Calculations on rhombohedral RbGeI$_3$ (space group R3m, rhombohedral) (+3% biaxial strain in (10-10), no Poisson relaxation) with PBEsol+D3(BJ) yield a theoretical band gap of 0.60 eV. With GGA-PBEsol, we obtain for KLaSnTiO6 (space group F-43m) a ρ$_{calc}$ of 5.850 g cm⁻³, an average nearest-neighbor distance of 2.120 Å and an a-axis lattice constant of 7.938 Å. With PBE+U, we obtain for Ba$_2$ReCrO$_6$ (barium rhenium chromium oxide) (space group I4/mmm, tetragonal) a maximum spin magnetic moment on a single atom of 2.760 μB. With GGA-PBE, we obtain for TiAs (titanium arsenide) (space group P6$_3$/mmc, hexagonal) ([1-100] axis strained uniaxially by -1%) a density of states within about 0.2 eV of the Fermi energy of 0.462 states/eV per atom, a total energy per atom referenced to zero strain of 0.744 meV/atom and a uniaxial tensile stress (negative in compression) of -1.336 GPa. Calculations on D022 TiAl$_3$ (space group I4/mmm, tetragonal) (under 3 GPa) with EAM (force field) (remark: doubtful: it relaxed to a cell whose proportions differ from the given one's by over 8%; without LO-TO splitting) yield an ω$_{max}$(Γ) of 408 cm^-1. Calculations on ZrTe (zirconium telluride) (space group P-6m2, hexagonal) (+0.75% biaxial strain parallel to (0001)) with GGA-PBE yield a softest optical mode frequency at q = 0 (negative if unstable) of 197.6 cm^-1. Calculations on ordered Hf$_{0.5}$Zr$_{0.5}$GeO$_4$ (space group I-4, tetragonal) (+0.8% biaxial strain parallel to (001)) with HSE06@PBE yield a theoretical band gap of 5.69 eV. Calculations on zinc-blende Si$_{0.5}$Ge$_{0.5}$ (space group F-43m, cubic) with DFT-LDA yield a theoretical band gap of 0.44 eV. In the lab, Si0.5Ge0.5 (alloy, amorphous) shows an optical gap of 1.45 eV (film, hydrogenated a-Si,Ge:H, about 50 at.% Ge, glow discharge, Tauc plot). Calculations on TiRu3Al6 (space group Amm2) (+2% biaxial strain in the (010) plane, other dimensions held) with r²SCAN yield a density of states within about 0.2 eV of the Fermi energy of 0.362 states/eV per atom, a total energy per atom referenced to zero strain of 13.32 meV/atom and a direction-averaged in-plane stress σ$_{ip}$ (positive for tension) of 7.148 GPa. With PBE+D3, we obtain for ordered AgI$_{0.5}$Br$_{0.5}$ (space group Imma, orthorhombic) an enthalpy of formation of -0.45 eV/atom. Calculations on Ge$_{15}$C (space group Amm2, orthorhombic) with SevenNet-0 (machine-learned potential) yield an enthalpy of formation of 0.15 eV/atom. Calculations on phase III KNO$_3$ ([1-100] axis strained uniaxially by +3%) with GGA-PBE yield a softest optical mode frequency at q = 0 (negative if unstable) of 63.03 cm^-1, a mean electronic dielectric constant ε$_∞$ of 2.126 and a mean long-wavelength refractive index of 1.458. In experiments on unstrained KNO3 (Pnma), the refractive index is 1.335 (at 589 nm, lower of two listed indices). Calculations on ZnGeN$_2$ (space group P-6m2, hexagonal) with optB88-vdW yield a density of states within about 0.2 eV of the Fermi energy of 0.378 states/eV per atom and a mean Fermi velocity ⟨v$_F$⟩ of 3.393 10⁵ m/s. Calculations on Hf2Nb2CN3 (space group Pm) (+0.75% biaxial strain in the (001) plane) with SCAN yield a density of states within about 0.2 eV of the Fermi energy of 0.252 states/eV per atom. Calculations on 2H-CuScO$_2$ (space group P6$_3$/mmc, hexagonal) with GW (G0W0@PBE) yield a theoretical band gap of 3.49 eV. When CuScO2 (phase not stated) is measured, the optical gap is 3.3 eV. Calculations on RuFe$_2$Pt intermetallic (space group P4/mmm, tetragonal) with r²SCAN yield a density of states within about 0.4 eV of the Fermi energy of 0.688 states/eV per atom and a maximum spin magnetic moment on a single atom of 3.090 μB.